Calculations on BaZnCl4 (space group Pnna, orthorhombic) with r²SCANh yield a net magnetization of 0.0 μB per atom.
With HSE06, we obtain for CaHfO3 (space group R3c, rhombohedral) a computed E_gap of 6.4 eV.
With HSE06 with spin-orbit coupling, we obtain for BiAsTe3 (space group R3m, rhombohedral) a HSE06+SOC band gap of 0.07 eV.
With r2SCAN, we obtain for ZnGa10O16 (space group R3m, rhombohedral) a volume per atom of 10 Å3/atom.